1. melilite-type ZnSr2Si2O7, (101) face: DFT-r2SCAN valence band maximum below the vacuum level 5.58 eV
2. Pb2AlZr5 (space group No. 140): DFT-r2SCAN (remark: the magnetic order is undecided) magnetic moment per atom 0.09 Bohr magnetons per atom